At the r²SCAN shifted to the HSE06 gap level, BiScF6 (R-3) shows a long-wavelength limit of the optical refractive index n_∞ of 1.55, a high-frequency dielectric constant of 2.40, a n(589 nm) of 1.57, a birefringence in the long-wavelength limit of 0.005, a birefringence at a wavelength of 589 nm of 0.006 and a constringence of 46. At the r²SCAN+U level, Ca3Fe2Zr2SiO12 (I41/acd) shows a magnetic moment per atom of 0.0 μB per atom.